Simulation summary

[LDA on r2SCAN+rVV10 geometries] a shorted capacitor of polar (Pca21) Hf0.5Zr0.5O2 (001) between Ti-ended TiN(111) electrodes, 8 cation planes thick, ordered alloy, rock-salt TiN strained to fit the film, abrupt single-domain model, polarization counted from cubic fluorite, with 1/2 O removed for each outermost cation at its top interface, polarized away from the top interface (remark: the same calculation in HSE06 missed its lab check; the film became distorted at an interface): electron barrier (interface that the polarization points toward) = 0.31 eV
[HSE06 band edges on the r2SCAN+rVV10 line-up] Mo(110)/w-Al₀.₆₇Sc₀.₃₃N(0001)/Mo(110) capacitor in short circuit, 8 cation planes thick, ordered alloy with zigzag chains of the rarer cation, bcc Mo strained to fit the film, single domain, with 1/3 O added for each outermost cation at its top interface, polarized away from the top interface (remark: this method missed its lab check; an interface reacted): electron barrier (interface that the polarization points away from) = 1.74 eV, electron barrier (interface that the polarization points toward) = 1.74 eV, hole barrier (interface that the polarization points away from) = 2.49 eV, hole barrier (interface that the polarization points toward) = 2.48 eV